{"formula": "AgLaSb", "sg": "P6_3/mmc", "xc": "rSCAN", "density of states within about 0.2 eV of the Fermi energy [states/eV per atom]": 0.783}
{"formula": "Ti4AuSnC2", "sg": "P-6m2", "case": "on the lattice of V4AuSnC2", "xc": "r2SCAN+SOC", "density of states within about 0.2 eV of the Fermi energy [states/eV per atom]": 0.548}
{"formula": "Cu2Ni3La", "sg": "Cmmm", "xc": "r2SCAN+rVV10", "density of states within about 0.2 eV of the Fermi energy [states/eV per atom]": 0.557}
{"formula": "MoTiN", "sg": "P4/mmm", "xc": "LDA", "density of states within about 0.2 eV of the Fermi energy [states/eV per atom]": 0.819, "⟨vF⟩ [10⁵ m/s]": 3.923}
{"formula": "In2Ge", "sg": "C2/m", "xc": "HSEsol", "density of states within about 0.2 eV of the Fermi energy [states/eV per atom]": 0.362}
{"formula": "BeTe", "sg": "Fm-3m", "xc": "MGGAC", "density of states within about 0.2 eV of the Fermi energy [states/eV per atom]": 0.185, "⟨vF⟩ [10⁵ m/s]": 5.729}
{"formula": "Au4LaCa", "sg": "Imm2", "xc": "r2SCAN+SOC", "density of states within about 0.2 eV of the Fermi energy [states/eV per atom]": 0.551}
{"formula": "BiNiIn2AgSb", "sg": "C2", "case": "at 2 GPa", "xc": "LDA", "density of states within about 0.2 eV of the Fermi energy [states/eV per atom]": 0.475}
{"formula": "PtRuMoTa", "sg": "Pmmm", "xc": "LDA", "density of states within about 0.2 eV of the Fermi energy [states/eV per atom]": 0.716, "⟨vF⟩ [10⁵ m/s]": 5.830}
{"formula": "L12 Pt3Mn", "sg": "Pm-3m", "case": "-1% (111) biaxial strain", "xc": "r²SCAN", "density of states within about 0.2 eV of the Fermi energy [states/eV per atom]": 0.689, "⟨vF⟩ [10⁵ m/s]": 4.823, "spin polarization near EF [%]": 21.46, "maximum spin magnetic moment on a single atom [μ_B]": 4.109, "strain energy Es [meV/atom]": 4.128, "⟨σ∥⟩ (tension positive) [GPa]": -4.552, "measured": "unstrained Pt3Mn (Cu3Au type, Pm-3m): ordered moment 3.64 μB (for Mn)"}
{"formula": "BaZn2GeSn", "sg": "I4mm", "xc": "LDA", "density of states within about 0.2 eV of the Fermi energy [states/eV per atom]": 0.231}
{"formula": "Ti2InAl", "sg": "I-4m2", "xc": "rev-vdW-DF2", "density of states within about 0.2 eV of the Fermi energy [states/eV per atom]": 0.549, "⟨vF⟩ [10⁵ m/s]": 2.486}
{"formula": "Cu3O", "sg": "P6322", "xc": "GGA-PBEsol", "density of states within about 0.2 eV of the Fermi energy [states/eV per atom]": 0.179}
{"formula": "Ni4PtMn", "sg": "Cmmm", "case": "under uniaxial strain of +0.75% in the [100] direction", "xc": "HSE12s", "density of states within about 0.2 eV of the Fermi energy [states/eV per atom]": 0.236, "spin polarization near EF [%]": -27.36, "maximum spin magnetic moment on a single atom [μ_B]": 4.463, "strain energy Es [meV/atom]": 0.231, "applied uniaxial stress (σ > 0 for tension) [GPa]": 0.778}
{"formula": "Al2Pd", "sg": "Fm-3m", "xc": "optPBE-vdW", "density of states within about 0.2 eV of the Fermi energy [states/eV per atom]": 0.394, "⟨vF⟩ [10⁵ m/s]": 10.49}
{"formula": "YAl5", "sg": "P4/mmm", "xc": "r²SCAN", "remark": "doubtful", "density of states within about 0.2 eV of the Fermi energy [states/eV per atom]": 0.415}